{"compound": "cubic MnSn3O", "space_group": "Pm-3m, cubic", "method": "HSE06 hybrid DFT", "calculated band gap [eV]": 0.0}
{"compound": "PtPd", "space_group": "Pmmn", "method": "r2SCAN+SOC", "calculated band gap [eV]": 0.0}
{"compound": "beta-trisilicon tetranitride", "space_group": "P6_3/m, hexagonal", "system": "-2.25% strain along [11-20], no Poisson relaxation", "method": "r2SCANh", "calculated band gap [eV]": 5.7, "measured": "unstrained Si3N4 (amorphous): band gap = 5.0 eV (approximate value)"}
{"compound": "orthorhombic ZnNiY2", "space_group": "Amm2, orthorhombic", "method": "HSE06 hybrid DFT", "calculated band gap [eV]": 0.0}
{"compound": "tetragonal AuPd3", "space_group": "I4/mmm, tetragonal", "system": "-2.25% equibiaxial strain in (100)", "method": "DFT (PBEsol)", "calculated band gap [eV]": 0.0}
{"compound": "monoclinic gallium sesquiselenide", "space_group": "C2/m, monoclinic", "method": "rVV10", "calculated band gap [eV]": 0.7, "measured": "Ga2Se3 (phase not stated): band gap = 1.9 eV"}
{"compound": "tetragonal InZn2AgO4", "space_group": "I-42m, tetragonal", "system": "-3% strain along [110], no Poisson relaxation", "method": "r2SCANh", "calculated band gap [eV]": 0.9}
{"compound": "tetragonal Zn4CsP2As", "space_group": "P4/mmm, tetragonal", "method": "HSE06 hybrid DFT", "calculated band gap [eV]": 0.9}
{"compound": "tetragonal BiPb2Sr", "space_group": "P4/mmm, tetragonal", "system": "-0.8% equibiaxial strain in (110)", "method": "HSE06 hybrid DFT", "calculated band gap [eV]": 0.0}
{"compound": "NbGa", "space_group": "Cmcm", "method": "HSE12", "calculated band gap [eV]": 0.0}
{"compound": "SrMg2AsBi", "space_group": "P3m1", "system": "on the lattice of CaMg2AsBi", "method": "DFT (PBEsol)", "calculated band gap [eV]": 0.7}
{"compound": "orthorhombic ZnCuAuPt", "space_group": "Pmmm, orthorhombic", "method": "HSE06 hybrid DFT", "calculated band gap [eV]": 0.0}
{"compound": "B19 VPt", "space_group": "Pmma", "system": "+0.8% uniaxial strain along [010]", "method": "DFT-LDA", "calculated band gap [eV]": 0.0}
{"compound": "monoclinic In2SSeTe", "space_group": "P2_1/m, monoclinic", "system": "lattice fixed to that of Sb2SSeTe", "method": "evGW0@r2SCAN", "calculated band gap [eV]": 1.0}
{"compound": "triclinic Hg4Mg2Se3S3", "space_group": "P1, triclinic", "method": "DSH", "calculated band gap [eV]": 1.5}
{"compound": "hexagonal Mn2Ge", "space_group": "P6_3/mmc, hexagonal", "system": "+1% equibiaxial strain in (0001)", "method": "PBEsol+DMFT", "calculated band gap [eV]": 0.0}
{"compound": "rock-salt AgCl", "space_group": "Fm-3m", "system": "+0.8% uniaxial strain along [111]", "method": "mTASK", "calculated band gap [eV]": 2.6, "measured": "unstrained AgCl (NaCl-type, Fm-3m): band gap = 3.25 eV (single crystal, indirect, optical absorption)"}
{"compound": "orthorhombic V3HfC4", "space_group": "Pmm2, orthorhombic", "method": "HSE06 hybrid DFT", "calculated band gap [eV]": 0.0}
{"compound": "tetragonal In4N2PAs", "space_group": "I-4, tetragonal", "system": "+1.5% equibiaxial strain in (001)", "method": "HSE06 hybrid DFT", "calculated band gap [eV]": 0.3}
{"compound": "tetragonal ZnMoSc2", "space_group": "P4/mmm, tetragonal", "method": "HISS", "calculated band gap [eV]": 0.0}
{"compound": "tetragonal hafnium(IV) silicate", "space_group": "I4_1/amd, tetragonal", "method": "HSEsol", "calculated band gap [eV]": 7.1, "measured": "HfSiO4 (amorphous): band gap = 6.0 eV"}
{"compound": "rhombohedral V2TiC2", "space_group": "R-3m, rhombohedral", "method": "HSE06 hybrid DFT", "calculated band gap [eV]": 0.0}
{"compound": "Sc3Co6AlIn2", "space_group": "C2/m", "method": "AM05", "calculated band gap [eV]": 0.0}
{"compound": "rhombohedral WMg2CaO6", "space_group": "R3, rhombohedral", "method": "HSE06 hybrid DFT", "calculated band gap [eV]": 5.0}